HSE06-D3(BJ)//r2SCAN+rVV10 predicts that the reaction O-H* + SiH(NMe2)3 → O-SiH(NMe2)2* + HNMe2 (first ligand exchange) on hydroxylated anatase TiO2(001), with 4.7 terminal OH per nm² (1.28 nm² cell) (remark: not checked against measurements) has a reaction energy from separated reactants to separated products of -1.17 eV, a best-site reaction energy including product desorption, from separated reactants to separated products (best of the sites found) of -1.26 eV, a reaction energy to the adsorbed product state, referenced to the separated reactants, before desorption of -1.27 eV and an energy cost of desorbing the gaseous product from the surface of 0.10 eV. rev-vdW-DF2 gives the reaction CH3F* → CH3* + F* on Co(0001) (remark: not checked against measurements) a reaction energy E<sub>rxn</sub>, non-interacting separate adsorbates of -1.21 eV. PBE0-D3(BJ) on r2SCAN+rVV10 geometries predicts that the reaction Hf-O + H2 → Hf-H + H-O of one molecule with one Hf-O bond in amorphous HfAl2O5 (lowest found in a search over such bonds) (remark: the same calculation in r2SCAN+rVV10 missed its lab check on reaction energies; a learned potential made the glass; the search is unsure in glasses with a metal; the attacked bond doesn't fully break) has an energy of the product minus that of the free molecule plus the empty glass of 0.25 eV. HSE06-D3(BJ)//r2SCAN+rVV10 predicts that the reaction O-H* + O-InCl2* → (O)2InCl* + HCl (later ligand exchange; following O-H* + InCl3 → O-InCl2* + HCl; the grafted In is bonded to one O and one OH of the surface) on OH-terminated amorphous SiO<sub>2</sub> (4.1 OH nm⁻²) (1.45 nm² surface cell) (remark: not checked against measurements; may be largely strain; one patch of a glass that a learned potential made) has a reaction energy to the separated products of 1.70 eV, a ΔE<sub>r</sub> to the adsorbed state, before desorption of 1.44 eV and a ΔE for desorption of the volatile product of 0.26 eV. rev-vdW-DF2 on r2SCAN+rVV10 geometries gives the reaction Si-O + H2S → Si-SH + H-O of one molecule with one Si-O bond in porous organosilica glass (SiCOH) with Me/Si = 2/3 (simulation cell: Si<sub>27</sub>C<sub>18</sub>O<sub>45</sub>H<sub>54</sub>) (local geometry of one site selected for a low transition state: Si–O 1.61 Å, Si–O–Si 146°, 4 O nearest neighbours at the attacked Si, 2 Si at the leaving O) (remark: the same calculation in r2SCAN+rVV10 missed its lab check on reaction energies; the glass is a bond-switching model) an energy of the product minus that of the free molecule plus the empty glass of 0.59 eV. RPBE//rev-vdW-DF2 gives the splitting of an adsorbed C<sub>2</sub>H<sub>6</sub> molecule into 2 CH<sub>3</sub> adspecies on Rh(100) (remark: not checked against measurements) a reaction energy E<sub>rxn</sub>, non-interacting separate adsorbates of 0.53 eV. rev-vdW-DF2//r2SCAN+rVV10 predicts that the ligand transfer F* + Hhfac → hfac* + HF, which hands hfac to the added Hf atom (originally bonded to 6 F) on HfF4(100) with one added HfF4 unit (1.52 nm² cell) (remark: not checked against measurements; the product has a lower form) has a reaction energy from the deepest bound state found to the separated products of 1.03 eV. rev-vdW-DF2 predicts that the reaction CHOH* → COH* + H* on Al-terminated Ni2Al3(10-11) (remark: not checked against measurements) has a reaction energy E<sub>rxn</sub>, non-interacting separate adsorbates of 0.08 eV. r2SCAN+rVV10//rev-vdW-DF2 predicts that the reaction Si2H6* + Br* → SiH3SiH2* + HBr* on Si-terminated TaSi2(10-12) precovered with 7.9 Br per nm² (1.53 nm² cell) (remark: not checked against measurements; the surface itself rearranges; it may split as it lands; the layer rearranges into a higher form than its reference, and a lower one may exist; an adsorbed state may be short-lived; the layer has a lower arrangement that the search missed; may include a further rebuilding of the surface) has a reaction energy E<sub>rxn</sub>, non-interacting separate adsorbates of 0.61 eV. r2SCAN+rVV10//rev-vdW-DF2 predicts that transfer of one H atom from adsorbed cyclo[C(CH<sub>2</sub>CH<sub>3</sub>)CH<sub>2</sub>CH<sub>2</sub>CH<sub>2</sub>CH<sub>2</sub>] to the surface, giving cyclo[C(CH<sub>2</sub>CH<sub>3</sub>)CH<sub>2</sub>CH<sub>2</sub>CH<sub>2</sub>CH]*, on the aluminum-terminated (100) facet of NiAl (remark: not checked against measurements) has a reaction energy E<sub>rxn</sub>, non-interacting separate adsorbates of -0.60 eV. RPBE//rev-vdW-DF2 gives ligand dissociation (Al(N(CH<sub>3</sub>)<sub>2</sub>)3F* → Al(N(CH<sub>3</sub>)<sub>2</sub>)2F* + N(CH<sub>3</sub>)<sub>2</sub>*) on the Al/Ru termination of RuAl(110) (remark: this method puts whole depositions too far uphill) a reaction energy E<sub>rxn</sub>, non-interacting separate adsorbates of -0.74 eV. rev-vdW-DF2 on r2SCAN+rVV10 geometries predicts that the reaction In-O + HBr → In-Br + H-O of one molecule with one In-O bond in In<sub>2</sub>O<sub>3</sub> with an amorphous structure (arithmetic mean across 3 typical bonds) (remark: the same calculation in r2SCAN+rVV10 missed its lab check on reaction energies; a learned potential made the glass; the search is unsure in glasses with a metal; many such bonds gave no path; at some sites the attacked bond doesn't fully break; at some sites the energy may include a settling of the glass; at some sites the gap nearly closes, so one determinant may be unreliable) has an energy of the product minus that of the free molecule plus the empty glass of 1.84 eV.